First-principles data

DFT (r2SCAN) predicts that Ca$_{6}$VN$_{5}$ (#193) (temperature: 300 K) has a phonon frequency at which cumulative κ$_{lat}$ reaches 50% of the total of 69 1/cm and a phonon frequency at which cumulative κ$_{lat}$ reaches 90% of the total of 214 1/cm. DFT (r2SCAN) gives Li$_{4}$SeO$_{5}$ (#15) (temperature: 600 K) a phonon frequency at which cumulative κ$_{lat}$ reaches 50% of the total of 77 1/cm and a phonon frequency at which cumulative κ$_{lat}$ reaches 90% of the total of 163 1/cm. DFT (r2SCAN) predicts that MgZnHfO4 (Imma) (at 600 K) has a phonon frequency at which cumulative κ$_{lat}$ reaches 50% of the total of 58 1/cm and a phonon frequency at which cumulative κ$_{lat}$ reaches 90% of the total of 182 1/cm. r²SCAN+U predicts that La$_{2}$AlCrO$_{6}$ (#12) (temperature: 300 K) has a phonon frequency at which cumulative κ$_{lat}$ reaches 50% of the total of 82 1/cm and a phonon frequency at which cumulative κ$_{lat}$ reaches 90% of the total of 372 1/cm. r²SCAN+rVV10 gives Am$_{4}$OBr$_{6}$ (#186) (temperature: 300 K) a phonon frequency at which cumulative κ$_{lat}$ reaches 50% of the total of 17 1/cm and a phonon frequency at which cumulative κ$_{lat}$ reaches 90% of the total of 59 1/cm. DFT (r2SCAN) predicts that Ba$_{3}$MgIr$_{2}$O$_{9}$ (#164) (temperature: 600 K) has a phonon frequency at which cumulative κ$_{lat}$ reaches 50% of the total of 66 1/cm and a phonon frequency at which cumulative κ$_{lat}$ reaches 90% of the total of 158 1/cm. DFT (r2SCAN) predicts that Al$_{2}$O$_{3}$ (#12) (temperature: 600 K) has a phonon frequency at which cumulative κ$_{lat}$ reaches 50% of the total of 109 1/cm and a phonon frequency at which cumulative κ$_{lat}$ reaches 90% of the total of 478 1/cm. DFT (r2SCAN) predicts that Cu$_{2}$ZnSiSeS$_{3}$ (#8) (temperature: 300 K) has a phonon frequency at which cumulative κ$_{lat}$ reaches 50% of the total of 36 1/cm and a phonon frequency at which cumulative κ$_{lat}$ reaches 90% of the total of 65 1/cm.